Calculated properties

methyl-terminated amorphous SiO2 with residual OH (2.8 Si-CH3 and 1.4 OH per nm²), a model of SiOCH, full inhibitor layer of ethanol (bound by EtOH → C2H5O* + H*, opening a bond of the surface), lateral cell area 1.45 nm², 3.4 molecules per square nanometre | r²SCAN+rVV10 (remark: this method missed its lab check on layers' densities and losses; one patch of a glass that a learned potential made; sensitive to the site; the slab may have a lower form; this layer may not form) | mean reaction energy per molecule: -0.83 eV | reaction energy of putting back the most weakly held molecule: -0.72 eV
bare (100) face of TiN, reaction [C6H6N]* + MoCl5 → Cl* + [C6H6N]MoCl4 at a full inhibitor layer of aniline (bound by aniline → C6H6N* + ½ H2; 4.5 per nm²), supercell area of 1.78 nm² | r²SCAN+rVV10 (remark: other bonds change too) | Bader charge of the reacting Ti atom at the transition state: 1.93 e | Bader charge of the reacting N atom at the transition state: -1.29 e | Bader charge of the reacting Mo atom at the transition state: 1.76 e | Bader charge of the reacting Cl atom at the transition state: -0.62 e
CHCHCO on the (0001) surface of ruthenium | rev-vdW-DF2 | shortest bond from adsorbate C to surface Ru: 2.04 Å | shortest bond from adsorbate O to surface Ru: 2.09 Å | longest C-H bond length within the adsorbate: 1.13 Å | longest C-C bond length within the adsorbate: 1.45 Å | C-O bond length within the adsorbate: 1.31 Å
clean (111) facet of Cu, full inhibitor layer of 3-hexyne (bound by hexyne → C6H9* + ½ H2), lateral cell area 1.48 nm², 2.7 molecules per square nanometre | r²SCAN+rVV10 | mean length of the C-Cu bonds to the surface: 2.12 Å | mean Bader charge of a molecule's largest adsorbed fragment: -0.64 e | change in the cell's dipole moment from the uninhibited surface (positive if its positive end points outward): 1.43 e Å
orthorhombic Mo2C (#60), V_C–H complex | r²SCAN+rVV10 on rescaled r²SCAN geometries (remark: not checked against measurements) | log10 of the vacancies per host atom needed to trap half of the H (100 °C): -8.9 | log10 of the vacancies per host atom needed to trap half of the H (400 °C): -5.0 | log10 of the vacancies per host atom needed to trap half of the H (800 °C): -3.3
Langmuir–Hinshelwood step RhCl(PF3)2* + Al(CH3)2* → Al(CH3)2Cl* + Rh(PF3)2* on Rh(211) | harmonic transition-state theory on optB88-vdW//rev-vdW-DF2 (remark: the same calculation in rev-vdW-DF2 missed its lab check on barriers; a bond is so stretched that an adsorbate may be little more than its pieces; the barrier may be far too high, as the path may not begin at the reactant's lowest pose; only an estimate, as no saddle converged) | log10 of the forward rate constant in s⁻¹ (200 °C, per site at unit coverages): 5.3 | log10 of the forward rate constant in s⁻¹ (300 °C, per site at unit coverages): 6.6 | log10 of the forward rate constant in s⁻¹ (400 °C, per site at unit coverages): 7.6
HfZrO4 (Pc), Mg on Hf's site, net spin 0 μB at charge 0 and 1 μB at charge -1 | DFT-HSE06 (remark: the same atoms are lower as another defect; one charge is never the lowest (negative U); one vibration describes it poorly; the host also self-traps holes; from an extrapolated curve; such barriers missed their lab check, and real ones can be far lower) | Marcus capture barrier (hole capture at charge -1): 0.25 eV
amorphous Ga2O3, Ga atom (bonded to 5 O; 2.33 Å from the defect) at interstitial H (charge -1; as a hydroxyl; nearest metals Ga at 2.3 Å, Ga at 2.5 Å, Ga at 2.6 Å, Ga at 2.9 Å and Ga at 3.2 Å) | HSE06 on r²SCAN geometries (remark: such values missed their lab check; a learned potential made the glass; metals trap two of the electrons, and in HSE06 such forms are almost never as stable as charge +1; includes a lasting rearrangement of the glass) | quadrupole coupling C_Q of ⁷¹Ga: 14.3 MHz